Simulation summary

compound, space group, theory, remark, result
Sc₆FeSb₂, P6̄2m, r2SCAN, -, largest atomic moment 2.38 μB; magnetisation 0.05 T; size of the spin polarisation at Fermi level 56 %; lead of parallel spins over the best other order 6 meV per magnetic atom
Ni₆O₇, P1̄, r2SCAN, the magnetic order is undecided, largest atomic moment 1.58 μB; magnetisation 0.00 T; lead of parallel spins over the best other order -93 meV per magnetic atom